First-principles data

1. monoclinic Ni5Pr2B4 (C2/m, No. 12): PBE unit-cell parameter a 9.787 Å, unit cell dimension b 5.125 Å, lattice parameter c 6.794 Å, interaxial angle β in the conventional cell 125.6 degrees
2. rock-salt indium arsenide, +1.6% biaxial strain in the (111) plane, other dimensions held: r²SCAN lowest Γ-point phonon frequency excluding acoustic modes (imaginary reported as negative) 99.31 cm^-1
3. hexagonal Al3ScC3 (P6_3/mmc, No. 194), +1% uniaxial strain along [0001], other dimensions held: PBEsol (remark: without LO-TO splitting) highest-frequency Γ mode without LO–TO splitting 787 cm^-1
4. In2AlAs3 (I-4m2), -2% uniaxial strain along [110]: r²SCAN lowest Γ-point phonon frequency excluding acoustic modes (imaginary reported as negative) 52.85 cm^-1
5. rutile iron(II) fluoride, on the lattice of MnF2: r²SCAN theoretical band gap 1.16 eV
6. rhombohedral CaMgO2 (R-3m, No. 166), +2% biaxial strain in the (11-20) plane: PBE mean atomic volume 12.3 Å³/atom
7. rhombohedral ordered Ga0.5Al0.5As0.5Sb0.5 (R3m, No. 160): PET-OMat-S (machine-learned potential) Hill shear modulus 30.95 GPa, Young's modulus (Voigt–Reuss–Hill average) 77.47 GPa, C11 95.40 GPa, C12 30.08 GPa, C13 27.16 GPa, C33 108.8 GPa
8. trigonal CrMo2WN4 (P3m1, No. 156): PBEsol N(E) within ~0.2 eV of EF 0.500 states/eV per atom